Simulation summary

## PbH$_{2}$ (P4$_{2}$/mnm), at p = 16 GPa
PBE results
a: 4.359 angstrom
lattice parameter c: 3.780 angstrom
crystallographic density D$_{x}$: 9.674 g cm⁻³
mean nearest-neighbour distance: 2.053 angstrom
⟨d⟩ from the Pb site to its 6 NNs: 2.119 angstrom

## SrGa2In2 (Imm2), -1.6% biaxial strain in the (010) plane
PBE results
a: 4.520 angstrom
unit cell dimension b: 4.964 angstrom
lattice parameter c: 11.44 angstrom
crystallographic density D$_{x}$: 5.907 g cm⁻³
mean nearest-neighbour distance: 2.858 angstrom
shortest bond length from In to its first coordination sphere: 2.660 angstrom

## cubic SrHfO3 (Pm-3m)
PBEsol results
a: 4.093 angstrom
crystallographic density D$_{x}$: 7.607 g cm⁻³
mean nearest-neighbour distance: 2.216 angstrom
experiment: a = 4.08 Å (E2_1 (perovskite type)); SrHfO3 (orthorhombic perovskite, Pnma): density 7.6 g/cm³

## NbW3S8 (Imm2), -1% biaxial strain in the (010) plane
r2SCAN+D3(BJ) results
a: 3.178 angstrom
unit cell dimension b: 24.54 angstrom
lattice parameter c: 5.511 angstrom
crystallographic density D$_{x}$: 6.960 g cm⁻³
mean nearest-neighbour distance: 2.405 angstrom
shortest bond length from S to its first coordination sphere: 2.395 angstrom

## HfMoN2 (P-6m2), +2% biaxial strain in the (0001) plane
PBE results
a: 3.065 angstrom
lattice parameter c: 5.474 angstrom
crystallographic density D$_{x}$: 11.28 g cm⁻³
mean nearest-neighbour distance: 2.221 angstrom
shortest bond length from Hf to its first coordination sphere: 2.271 angstrom
maximum distance from Hf to its first-shell neighbors: 2.271 angstrom

## TiNbO$_{4}$ (R-3m)
PBEsol results
a: 3.465 angstrom
lattice parameter c: 16.72 angstrom
crystallographic density D$_{x}$: 5.867 g cm⁻³
mean nearest-neighbour distance: 2.098 angstrom

## CdZnSSe (P3m1)
PBE results
a: 4.085 angstrom
lattice parameter c: 6.820 angstrom
crystallographic density D$_{x}$: 4.867 g cm⁻³
mean nearest-neighbour distance: 2.482 angstrom
shortest bond length from Zn to its first coordination sphere: 2.453 angstrom
maximum distance from Zn to its first-shell neighbors: 2.474 angstrom

## LiBaBi (P-62m), +2% uniaxial strain along [0001]
PBE results
a: 8.335 angstrom
lattice parameter c: 5.178 angstrom
crystallographic density D$_{x}$: 5.649 g cm⁻³
mean nearest-neighbour distance: 3.344 angstrom
shortest bond length from Bi to its first coordination sphere: 3.247 angstrom
maximum distance from Bi to its first-shell neighbors: 3.591 angstrom

## Ba2LaSbO6 (R-3)
r2SCAN results
a: 6.140 angstrom
lattice parameter c: 14.85 angstrom
crystallographic density D$_{x}$: 6.486 g cm⁻³
mean nearest-neighbour distance: 2.192 angstrom
minimum distance from La to any other atom: 2.366 angstrom

## LiRh (P-6m2), ε$_{biax}$ = -3% in the (0001) plane
PBEsol results
a: 2.557 angstrom
lattice parameter c: 4.391 angstrom
crystallographic density D$_{x}$: 7.339 g cm⁻³
mean nearest-neighbour distance: 2.557 angstrom
shortest bond length from Rh to its first coordination sphere: 2.557 angstrom
maximum distance from Rh to its first-shell neighbors: 2.646 angstrom
experiment: unstrained LiRh (LiRh type, P-6m2): a = 2.649, c = 4.359 Å

## V$_{5}$BSi$_{3}$ (P6$_{3}$/mcm)
PBE results
a: 7.210 angstrom
lattice parameter c: 4.842 angstrom

## AgIn$_{2}$ (I4/mmm), at p = 2 GPa
PBE results
a: 3.243 angstrom
lattice parameter c: 12.72 angstrom
crystallographic density D$_{x}$: 8.377 g cm⁻³
mean nearest-neighbour distance: 3.025 angstrom
shortest bond length from In to its first coordination sphere: 3.025 angstrom
maximum distance from In to its first-shell neighbors: 3.331 angstrom

## glaserite K$_{3}$NaS$_{2}$O$_{8}$
PBEsol results
a: 5.668 angstrom
lattice parameter c: 7.293 angstrom
crystallographic density D$_{x}$: 2.720 g cm⁻³
mean nearest-neighbour distance: 1.806 angstrom
shortest bond length from Na to its first coordination sphere: 2.358 angstrom
maximum distance from Na to its first-shell neighbors: 2.358 angstrom
experiment: a = 5.68, c = 7.33 Å (aphthitalite), density 2.7 g/cm³ (glaserite (aphthitalite))

## Ge$_{5}$Se$_{4}$Te (C2/m), at p = 2 GPa
r2SCAN results
a: 13.19 angstrom
unit cell dimension b: 3.986 angstrom
lattice parameter c: 9.757 angstrom
crystallographic density D$_{x}$: 5.994 g cm⁻³
mean nearest-neighbour distance: 2.756 angstrom
change in cell volume: -3.321 %

## Ba$_{2}$SrPbO (P4/mmm), ε$_{biax}$ = +1.2% in the (001) plane
PBE results
a: 5.571 angstrom
lattice parameter c: 5.225 angstrom
crystallographic density D$_{x}$: 5.995 g cm⁻³
mean nearest-neighbour distance: 2.923 angstrom
shortest bond length from Pb to its first coordination sphere: 3.819 angstrom
maximum distance from Pb to its first-shell neighbors: 3.940 angstrom

## HfSn$_{3}$S$_{8}$ (P-4m2), at p = 4.5 GPa
r2SCAN+D3(BJ) results
a: 4.219 angstrom
lattice parameter c: 14.04 angstrom
crystallographic density D$_{x}$: 5.256 g cm⁻³
mean nearest-neighbour distance: 2.449 angstrom
shortest bond length from Hf to its first coordination sphere: 2.416 angstrom
maximum distance from Hf to its first-shell neighbors: 2.416 angstrom

## La$_{4}$LuSc$_{3}$O$_{12}$ (P-1), under uniaxial strain of -1% in the [001] direction
r2SCAN results
a: 5.732 angstrom
unit cell dimension b: 5.882 angstrom
lattice parameter c: 8.101 angstrom
crystallographic density D$_{x}$: 6.429 g cm⁻³
mean nearest-neighbour distance: 2.164 angstrom
shortest bond length from La to its first coordination sphere: 2.370 angstrom

## KScHf$_{2}$O$_{6}$ (Amm2), at p = 10 GPa
r2SCAN results
a: 8.027 angstrom
unit cell dimension b: 5.564 angstrom
lattice parameter c: 5.756 angstrom
crystallographic density D$_{x}$: 6.937 g cm⁻³
mean nearest-neighbour distance: 2.063 angstrom
shortest bond length from O to its first coordination sphere: 1.980 angstrom

## Cd3HgS2Se2 (Pmm2)
PBEsol results
a: 4.221 angstrom
unit cell dimension b: 4.224 angstrom
lattice parameter c: 11.89 angstrom
crystallographic density D$_{x}$: 5.951 g cm⁻³
mean nearest-neighbour distance: 2.568 angstrom
shortest bond length from Hg to its first coordination sphere: 2.561 angstrom

## Pd$_{3}$Ni$_{3}$GeSi$_{2}$ (P-6)
PBEsol results
a: 6.150 angstrom
lattice parameter c: 3.462 angstrom
crystallographic density D$_{x}$: 9.139 g cm⁻³
mean nearest-neighbour distance: 2.368 angstrom

## LaAgO$_{2}$ (P-6m2), ε$_{biax}$ = -3% in the (0001) plane
PBE results
a: 4.076 angstrom
lattice parameter c: 4.914 angstrom
crystallographic density D$_{x}$: 6.546 g cm⁻³
mean nearest-neighbour distance: 2.354 angstrom
shortest bond length from Ag to its first coordination sphere: 2.354 angstrom
maximum distance from Ag to its first-shell neighbors: 2.457 angstrom

## MgSiN$_{2}$ (R3m)
PBE results
a: 3.098 angstrom
lattice parameter c: 15.98 angstrom
crystallographic density D$_{x}$: 3.015 g cm⁻³
mean nearest-neighbour distance: 1.794 angstrom
shortest bond length from Si to its first coordination sphere: 1.645 angstrom
maximum distance from Si to its first-shell neighbors: 1.645 angstrom
experiment: MgSiN2 (Pna21): density 3140 kg/m³, or 3.14 g/cm³ (ceramic, 300 K)

## orthorhombic CuSe, under uniaxial strain of +2.25% in the [001] direction
r2SCAN results
a: 3.924 angstrom
unit cell dimension b: 6.978 angstrom
lattice parameter c: 17.53 angstrom
crystallographic density D$_{x}$: 5.917 g cm⁻³
mean nearest-neighbour distance: 2.359 angstrom
shortest bond length from Cu to its first coordination sphere: 2.279 angstrom
experiment: unstrained CuSe (P63/mmc): density 5.99 g/cm³ (298 K)

## SnHgSeTe (Pmm2), -3% uniaxial strain along [001]
r2SCAN results
a: 4.471 angstrom
unit cell dimension b: 5.795 angstrom
lattice parameter c: 4.424 angstrom
crystallographic density D$_{x}$: 7.619 g cm⁻³
mean nearest-neighbour distance: 2.851 angstrom
shortest bond length from Sn to its first coordination sphere: 2.898 angstrom

## InAuSe (Cmme)
PBE results
a: 6.119 angstrom
unit cell dimension b: 10.89 angstrom
lattice parameter c: 6.262 angstrom
crystallographic density D$_{x}$: 6.221 g cm⁻³
mean nearest-neighbour distance: 2.623 angstrom

## Hf3VAlSi3 (Pm, No. 6)
PBEsol results
a: 5.200 angstrom
unit cell dimension b: 3.720 angstrom
lattice parameter c: 6.720 angstrom
crystallographic density D$_{x}$: 8.915 g cm⁻³
mean nearest-neighbour distance: 2.534 angstrom
cell angle beta (conventional cell): 91.48 degrees

## InGaNSb (P3m1), ε$_{biax}$ = +1% in the (0001) plane
PBEsol results
a: 3.914 angstrom
lattice parameter c: 6.546 angstrom
crystallographic density D$_{x}$: 6.125 g cm⁻³
mean nearest-neighbour distance: 2.190 angstrom
shortest bond length from Ga to its first coordination sphere: 1.934 angstrom
maximum distance from Ga to its first-shell neighbors: 1.934 angstrom

## GeBiSb$_{3}$Te$_{7}$ (P3m1), ε$_{biax}$ = +2% in the (0001) plane
rev-vdW-DF2 results
a: 4.411 angstrom
lattice parameter c: 23.23 angstrom
crystallographic density D$_{x}$: 6.534 g cm⁻³
mean nearest-neighbour distance: 3.065 angstrom
shortest bond length from Te to its first coordination sphere: 3.030 angstrom
maximum distance from Te to its first-shell neighbors: 3.279 angstrom

## MnZnS$_{2}$ (Cm)
PBEsol results
a: 6.488 angstrom
unit cell dimension b: 3.812 angstrom
lattice parameter c: 6.670 angstrom
crystallographic density D$_{x}$: 3.922 g cm⁻³
mean nearest-neighbour distance: 2.306 angstrom
cell angle beta (conventional cell): 108.8 degrees

## Ce$_{2}$SnS$_{5}$ (Pbam), ε$_{biax}$ = -0.5% in the (100) plane
LDA results
a: 7.491 angstrom
unit cell dimension b: 10.91 angstrom
lattice parameter c: 3.942 angstrom
crystallographic density D$_{x}$: 5.763 g cm⁻³
mean nearest-neighbour distance: 2.637 angstrom
shortest bond length from S to its first coordination sphere: 2.557 angstrom

## Ru$_{2}$Ni$_{2}$CuAl$_{5}$ (P2/m), under uniaxial strain of -1.2% in the [001] direction
PBEsol results
a: 6.383 angstrom
unit cell dimension b: 3.031 angstrom
lattice parameter c: 6.466 angstrom
crystallographic density D$_{x}$: 6.882 g cm⁻³
mean nearest-neighbour distance: 2.503 angstrom
shortest bond length from Al to its first coordination sphere: 2.468 angstrom

## K$_{2}$InNiP$_{2}$ (Cmce)
PBE results
a: 11.98 angstrom
unit cell dimension b: 16.89 angstrom
lattice parameter c: 5.744 angstrom